orthorhombic In<sub>3</sub>VO<sub>4</sub>Cl<sub>4</sub> (space group Fmm2, #42) | r2SCAN+D3(BJ)-ATM (remark: doubtful) | electron band mass: 5.67 m₀
monoclinic InAl<sub>3</sub>Mg<sub>2</sub>O<sub>8</sub> (space group Cm, #8) | DFT (LDA) | electron band mass: 0.44 m₀
triclinic MgRbAsBr<sub>5</sub>Cl (space group P1, #1) | DFT-r2SCAN | electron band mass: 1.50 m₀
orthorhombic MgSiAsP (space group I2<sub>1</sub>2<sub>1</sub>2<sub>1</sub>, #24) | DFT-PBEsol | electron band mass: 0.34 m₀
tetragonal TaNa<sub>2</sub>FrO<sub>4</sub> (space group I-42m, #121) | DFT (LDA) | electron band mass: 0.47 m₀
monoclinic TlKRb<sub>2</sub>I<sub>4</sub> (space group P2/m, #10) | DFT-r2SCAN (remark: doubtful) | electron band mass: 0.54 m₀
tetragonal Sc<sub>2</sub>HgSe<sub>4</sub> (space group P-42m, #111) | DFT (LDA) | electron band mass: 0.18 m₀
monoclinic PbNa<sub>2</sub>GeSe<sub>4</sub> (space group Cm, #8) | PBEsol+D3(BJ) | electron band mass: 0.34 m₀
tetragonal Cu<sub>2</sub>ScLaO<sub>2</sub>Te<sub>2</sub> (space group P4mm, #99) | MS2 | electron band mass: 0.84 m₀
tetragonal Na<sub>2</sub>RbCsS<sub>2</sub> (space group P4mm, #99) | MS2 | electron band mass: 0.31 m₀
MgAl2Se4 (space group I-42m) | DFT-PBEsol | electron band mass: 0.18 m₀
rhombohedral PbSnTl<sub>2</sub>Br<sub>6</sub> (space group R3, #146) | BLYP | electron band mass: 0.74 m₀
trigonal Pt<sub>3</sub>SnS<sub>6</sub>Se<sub>2</sub> (space group P3m1, #156) | optPBE-vdW | electron band mass: 0.64 m₀
BaScSe2F (space group P4/mmm) | mTASK | electron band mass: 0.44 m₀
Ga2Te5 (space group C2/m) | MGGAC | electron band mass: 0.41 m₀
Cd2BeSeTe2 (space group Imm2) | DFT-PBEsol | electron band mass: 0.10 m₀
tetragonal Al<sub>2</sub>InLi<sub>3</sub>Se<sub>6</sub> (space group I-4, #82) | DFT-r2SCAN | electron band mass: 0.34 m₀
rhombohedral TaCu<sub>3</sub>S<sub>3</sub>Te (space group R3m, #160) | DFT-r2SCAN | electron band mass: 1.16 m₀
monoclinic TlK<sub>2</sub>RbI<sub>4</sub> (space group P2/m, #10) | vdW-DF-cx (remark: doubtful) | electron band mass: 0.51 m₀
cubic MgNaSb (space group F-43m, #216) | WC | electron band mass: 0.09 m₀
trigonal NaSrRhF6 (space group P312) | DFT-r2SCAN (remark: doubtful) | electron band mass: 4.75 m₀
cubic TiBa<sub>2</sub>GeO<sub>6</sub> (space group Fm-3m, #225) | DFT-r2SCAN (remark: doubtful) | electron band mass: 2.39 m₀
trigonal Al<sub>3</sub>InSb<sub>2</sub>P<sub>2</sub> (space group P3m1, #156) | DFT-HSE06 | electron band mass: 0.15 m₀
orthorhombic Ba<sub>4</sub>PCl<sub>5</sub> (space group Immm, #71) | DFT-r2SCAN | electron band mass: 0.54 m₀